Simulation summary

## Al2O3 [Amm2]
r2SCAN meta-GGA results
theoretical density: 2.74 g cm⁻³
formation energy with respect to competing phases: 75 meV/atom
E_coh: 6.37 eV per atom
measured: Al2O3 (phase not stated): density 3.97 g/cm³ (fibre), cohesive energy 6.33 eV per atom (atomization enthalpy at 298 K, from measured heats, thermochemical cycle)

## monoclinic ZrNb2O5 [P2_1/c, no. 14]
r2SCAN+rVV10 results
theoretical density: 6.60 g cm⁻³
formation energy with respect to competing phases: 8 meV/atom
E_coh: 7.27 eV per atom
DOS at EF: 0.12 per eV per atom